Computed values

We ran HSE06 on Ga(As) in zincblende GaAs in F-43m, #216 (charge +1, spin 3/2, about Td symmetry, nucleus: As with 4 Ga at 2.44 to 2.47 Å, 4.03 Å from the atom with the most spin, mean of 12 alike) (remark: the ground state is unsure) and found that its ⁷⁵As NQCC is 19.5 MHz, its EFG asymmetry parameter η is 0.21, its Voronoi spin population of the atom is 0.058 electrons, its atomic s spin population ρ_s (PAW sphere) is 0.002 electrons, its integrated p spin density inside the atomic PAW sphere is 0.032 electrons and its d contribution to the site's PAW-sphere spin magnetisation is 0.001 electrons.